DFT results

When RbPtF6 (No. 2) is calculated with r²SCAN, the site-projected magnetic moment of Pt is 0.39 μB.

We ran r²SCAN on Bi2O2(SO3) (No. 1) and found that its n-type DOS effective mass is 1.7 m₀, its N_C (300 K) is 5.6e+19 cm⁻³, its energy difference between the first and second conduction bands is 0.60 eV, its hole mass is 1.0 m₀, its hole density-of-states effective mass is 1.2 m₀ and its effective valence band density of states (300 K) is 3.4e+19 cm⁻³.

When Sr2Ag5Ga2 (P4/mmm) is calculated with r²SCAN, the CIELAB lightness L* is 83, the a* is -2, the b* is 1 and the C* value in CIELAB color space is 3.

When Lu2V2O7 (No. 1) is calculated with r²SCAN+U, the m*_h (6° off [10−1]) is 1.4 m₀, the hole effective mass m_h* at 9° from the b* axis is 4.8 m₀ and the m*_h (19° off [101]) is 11 m₀.